First-principles data

DFT (r2SCAN) predicts that RhSbTh (No. 216) has a calculated E<sub>g</sub> (direct) of 1.29 eV.
hybrid DFT (HSE06) predicts that Hg<sub>2</sub>ISb<sub>3</sub> (No. 15) has a calculated E<sub>g</sub> (direct) of 1.39 eV.
r²SCAN+rVV10 predicts that F<sub>2</sub>KO<sub>2</sub>V (No. 4) (spin polarization neglected) has a calculated E<sub>g</sub> (direct) of 3.40 eV.
hybrid DFT (HSE06) gives Cs2Te2 (Immm) a calculated E<sub>g</sub> (direct) of 1.96 eV.
DFT (r2SCAN) predicts that KNaTa2O5F2 (Ima2) has a calculated E<sub>g</sub> (direct) of 3.84 eV.
hybrid DFT (HSE06) predicts that F<sub>2</sub>O<sub>3</sub>ScTa (No. 7) has a calculated E<sub>g</sub> (direct) of 5.11 eV and a calculated band gap with SOC of 4.43 eV.
hybrid DFT (HSE06) predicts that Ge<sub>3</sub>Ir<sub>2</sub>Te<sub>3</sub> (No. 148) has a calculated E<sub>g</sub> (direct) of 0.89 eV.
hybrid DFT (HSE06) gives CaI<sub>4</sub>Sn (No. 25) a calculated E<sub>g</sub> (direct) of 2.04 eV and a calculated band gap with SOC of 1.78 eV.